Crystal, Symmetry, Case, Functional, Remark, Result
rhombohedral Zn3Cd2S4Se, No. 160, -, r²SCAN, -, cell parameter a 3.972 Å; c 49.26 Å; mass density 4.649 g/cm^3; mean NN distance 2.393 Å
1T-SnSe2, P-3m1, -, rev-vdW-DF2, without LO-TO splitting, highest-frequency Γ mode without LO–TO splitting 236 cm-1
tetragonal Ti2Zr3Zn, No. 123, -, GGA-PBEsol, doubtful, electrical resistivity at 300 K 101.7 uOhm cm
La2Ge2Se, R-3m, at 4 GPa, HSE, -, calculated bandgap energy 0.00 eV
tetragonal InPbN, No. 129, -, r2SCAN+rVV10, -, heat of formation 0.41 eV atom⁻¹
ZrW2S5Se, Cm, +2.25% biaxial strain in the (001) plane, rVV10, doubtful, strain energy per atom 6.946 meV per atom
BaAg2TiF8, P2/m, +1.5% biaxial strain in the (100) plane, r²SCAN, -, calculated minimum direct band gap 2.385 eV
trigonal SnHf2Ba3O9, No. 164, -, GGA-PBEsol, -, "lowest ω_opt(Γ) (< 0 if imaginary) 89.59 cm-1; average high-frequency dielectric constant 4.662; average κL at 300 K 5.513 W m⁻¹ K⁻¹; κL (⊥ c, 300 K) 5.635 W m⁻¹ K⁻¹; c-axis component of the lattice thermal conductivity tensor at 300 K 5.269 W m⁻¹ K⁻¹; isotropic average of the lattice thermal conductivity tensor at 300 K in the absence of isotopic disorder 5.535 W m⁻¹ K⁻¹"
orthorhombic W4TaNb, No. 65, -, GGA-PBEsol, -, compression modulus 278 GPa
orthorhombic PbCdGeO4, No. 26, +0.8% (100) biaxial strain, r²SCAN, -, distance from Ge to its farthest first-shell neighbor 2.012 Å; (100) out-of-plane strain -0.512 %
rhombohedral Al2In3P3As2, No. 160, -, PBE0, -, calculated bandgap energy 2.11 eV
monoclinic LuHg2AgSe2S2, No. 8, -, HSE, -, calculated bandgap energy 0.83 eV